Q: What does vdW-DF2 give for a neutral selenium self-interstitial in ordered ZnS0.4Se0.2Te0.4 [I-4m2] (30-atom supercell, referenced to the pure elements) (remark: doubtful: it includes the strain energy of another functional's geometry)?
A: The formation energy is 2.75 eV.

Q: What does DFT-r2SCAN give for a (100) slab of strontium arsenide (Sr2As) [I4/mmm] (t_film = 11.9 Å)?
A: The work function is 2.45 eV.

Q: What does DFT-PBEsol give for cobalt aluminum oxide (CoAlO4) [Cmmm]?
A: The bulk modulus is 218 GPa.

Q: What does DFT-HSE06 give for a (010)-oriented slab of Ru-Ir-Co compound RuIrCo3 (about 7 Å thick, orientation given in the ordered crystal's axes, with manganese in place of the outermost cobalt)?
A: The theoretical band gap is 0.00 eV.

Task: estimate the PET-OMat-S (machine-learned potential) result for an arsenic substitutional on selenium (site 4 of 7) in ordered Hf0.4Zr0.6Se1.4Te0.6 [P1] (1 out of 14) (remark: doubtful: it includes the strain energy of another functional's geometry).
Answer: substitution energy 1.75 eV

Q: What does MGGAC give for a zirconium substitutional on calcium (site 1 of 3) in ordered Sr0.25Ca0.75Mg [P4/mmm] (8.33% Zr doping)?
A: The density of states within about 0.4 eV of the Fermi level is 0.730 states/eV per atom.

Q: What does DFT-PBEsol give for a lead substitutional on bismuth in half-Heusler BiPdDy (1 out of 8)?
A: The density of states within about 0.4 eV of the Fermi level is 1.866 states/eV per atom, the spin polarisation near the Fermi level is -81.01 %, the net spin moment of the cell is 38.92 μB and the largest spin moment on one atom is 4.755 μB.

Q: What does HSE03 give for AlAg2BSe4 [I-4]?
A: The theoretical band gap is 2.23 eV.

Task: estimate the DFT-r2SCAN result for copper silver oxide (Cu3Ag3O2) [P1].
Answer: formation energy -0.17 eV per atom

Q: What does DFT-HSE06 give for barium hafnium sulfide(10-10) surface [R-3c] (t_film = 8.1 Å)?
A: The surface energy is 0.50 J/m².

Task: estimate the DFT-r2SCAN result for Ga2NP(110) surface [Pmc21] (t_film = 6.1 Å).
Answer: electron affinity 3.59 eV

Task: estimate the mBEEF result for a (100) slab of zirconium molybdenum silicide (ZrMoSi) [Pnma] (t_film = 13.9 Å) (remark: doubtful: it includes the strain energy of another functional's geometry).
Answer: surface energy 2.86 J/m²

Q: What does DFT-r2SCAN give for Cr2Ir3Rh9Pd2 [Fmm2]?
A: The mean distance from Ir to its 12 nearest neighbours is 2.698 Å.

Q: What does DFT-PBEsol give for a (110)-oriented slab of Mn-Pt-Cu-Al compound MnPtCuAl (thickness ≈ 11 Å, Ga substituted for the outermost Al)?
A: The mean distance to the nearest neighbour is 2.554 Å, the height between the outermost atoms is 8.678 Å and the distance from a replaced site to the nearest atom of the rest of the film is 2.572 Å.

Task: estimate the DFT-PBEsol result for calcium zinc silicide (Ca3Zn2Si4) [C2/m].
Answer: volume 20.3 Å³ per atom

Task: estimate the DFT-HSE06 result for the (10-11) surface of Fe2Sb3 [R-3c] (5.2 Å film) (remark: doubtful: it includes the strain energy of another functional's geometry).
Answer: surface energy 0.01 J/m²

Task: estimate the OFR2 result for a selenium substitutional on nitrogen in ordered Hf0.5Ti0.5N [R-3m] (1 out of 14).
Answer: substitution energy 4.70 eV

Task: estimate the DFT-PBEsol result for the Ag-Cu-Co-Sn compound Ag3CuCo2Sn2 [R-3m].
Answer: lattice constant a 4.400 Å and lattice constant c 21.89 Å

Q: What does DFT-PBEsol give for InBSb2(11-20) surface [P3m1] (t_film = 8.1 Å)?
A: The ionization potential is 4.43 eV.

Task: estimate the DFT-r2SCAN result for a neutral phosphorus vacancy defect in B4N3P [Amm2] (64-atom supercell, referenced to the pure elements).
Answer: formation energy 1.11 eV

Q: What does GAM give for a magnesium substitutional on sodium in Na-Li-Au compound Na2LiAu3 [P63/mmc] (1 out of 12)?
A: The substitution energy is 0.44 eV.

Q: What does DFT (LDA) give for a (100)-oriented slab of Sr-Mg-Pd compound SrMgPd (thickness ≈ 8 Å, Au substituted for the outermost Pd) (remark: doubtful)?
A: The density of states within about 0.2 eV of the Fermi level is 0.522 states/eV per atom.

Q: What does DFT-r2SCAN give for Lu substituting for Sc (14-fold site) in Mg5Sc3 [Cmmm] (1 in 12)?
A: The lattice constant a is 7.351 Å, the lattice constant b is 10.08 Å, the lattice constant c is 5.006 Å, the mean distance from the doped site to its 14 nearest neighbours is 3.338 Å and the change in volume per atom is 0.695 %.

Task: estimate the HISS+SOC result for lutetium orthoniobate [C2/m].
Answer: theoretical band gap 5.75 eV